Computed values

compound, system, theory, remark, result
OH-terminated α-cristobalite SiO2(101) bearing 4.9 single Si–OH groups per square nanometer, "Al atom (in AlClHO; bonded to O and Cl, and to 2 O of the surface) of the adsorbed product of the step O-AlCl2* + H2O → O-AlCl(OH)* + HCl (earlier: AlCl3 monomer binds at O-H and loses Cl as HCl), coverage 0.61 per nm²", r²SCAN+rVV10, the product may have lower forms, Al–O bond length 1.72 Å; Al–Cl bond length 2.12 Å; d_min(Al_ads–O_surf) 1.71 Å; d_max(Al–O) to the surface 1.92 Å; vertical distance above the highest heavy atom of the adsorbate-free surface 0.8 Å
adsorbate-free Mo (110) facet, "Al atom (in C4H10AlO; bonded to O and C, and to 2 Mo of the surface) of reacted AlMe2(OiPr) (split into C4H10AlO (on Mo) and CH3 (on Mo)), coverage 0.89 per nm²", r²SCAN+rVV10, other products may be lower, Al–O bond length 1.87 Å; Al–C bond length 1.96 Å; d_min(Al_ads–Mo_surf) 2.62 Å; d_max(Al–Mo) to the surface 2.84 Å; vertical distance above the highest heavy atom of the adsorbate-free surface 2.2 Å
amorphous InGaZnO4 with 6.9 OH per nm², "Al atom (in CH4AlO; bonded to O and C, and to 2 O of the surface) of the adsorbed product of the step O-AlMe2* + H2O → O-AlMe(OH)* + CH4 (earlier: AlMe3 monomer binds at O-H and loses Me as CH4), coverage 0.86 per nm²", r²SCAN+rVV10, "one small patch, and a learned potential made the glass; the surface is metastable, as it has a lower form; the product may have lower forms", Al–O bond length 1.74 Å; Al–C bond length 1.95 Å; d_min(Al_ads–O_surf) 1.81 Å; d_max(Al–O) to the surface 1.83 Å; vertical distance above the highest heavy atom of the adsorbate-free surface 0.3 Å
"bare, unpassivated (0001) surface of the α polymorph of Al2O3", "surface Al atom (bonded to 3 O, and to Cl of the adsorbate; 0.2 Å above the adsorbate-free surface's top heavy atom) beside intact adsorbed SiCl4, coverage 0.73 per nm²", r²SCAN+rVV10, "at best metastable, as a reacted form is lower", Al–O bond length 1.70 Å; surface–adsorbate Al–Cl bond length 2.48 Å
gaseous isopropoxodimethylaluminium dimer ([AlMe2(OiPr)]2), "Al atom (bonded to 2 O and 2 C; one of 2 alike), isolated molecule", r²SCAN+rVV10, -, Al–O bond length 1.85 Å; Al–C bond length 1.96 Å
adsorbate-free Ir (111) facet, "Al atom (bonded to O and 2 C, and to 2 Ir of the surface) of intact adsorbed AlMe2(OiPr), coverage 0.98 per nm²", r²SCAN+rVV10, "partly dissociated, with a bond stretched by over 18%", Al–O bond length 1.80 Å; Al-C bond length (min) 1.95 Å; d_max(Al–C) 2.32 Å; d_min(Al_ads–Ir_surf) 2.47 Å; d_max(Al–Ir) to the surface 2.61 Å; vertical distance above the highest heavy atom of the adsorbate-free surface 2.1 Å
clean C54 TiSi2(001) surface, "Al atom (bonded to O and 2 C, and to Si and 2 Ti of the surface) of intact adsorbed AlMe2(OiPr), coverage 0.64 per nm²", r²SCAN+rVV10, "the thin slab distorts; the surface is metastable, as it has a lower form; a bond of the surface opens", Al–O bond length 1.89 Å; Al-C bond length (min) 2.05 Å; d_max(Al–C) 2.09 Å; distance from adsorbate Al to the bonded surface Si atom 2.60 Å; d_min(Al_ads–Ti_surf) 2.92 Å; d_max(Al–Ti) to the surface 3.01 Å
hydroxylated m-HfO2(-111) slab with 2.3 singly coordinated and 2.3 bridge-bonded OH groups per nm² of surface, "Al atom (bonded to O and 2 C, and to 2 O of the surface) of intact adsorbed AlMe2(OiPr), coverage 0.76 per nm²", r²SCAN+rVV10, -, Al–O bond length 1.88 Å; Al-C bond length (min) 2.01 Å; d_max(Al–C) 2.08 Å; d_min(Al_ads–O_surf) 1.88 Å; d_max(Al–O) to the surface 1.97 Å; vertical distance above the highest heavy atom of the adsorbate-free surface 0.6 Å